First-principles data

DFT-r2SCAN predicts that 2H delafossite copper aluminum oxide has a net spin moment of 0.00 Bohr magnetons per atom.
DFT-HSE06 gives Sb<sub>4</sub>Te<sub>2</sub>S (No. 166) a net spin moment of 0.00 Bohr magnetons per atom.
DFT-r2SCAN gives CuZr<sub>2</sub>Ge<sub>4</sub> (No. 63) a net spin moment of 0.00 Bohr magnetons per atom.
DFT-r2SCAN gives Li6O(PO4)Cl (F-43m) a net spin moment of 0.00 Bohr magnetons per atom.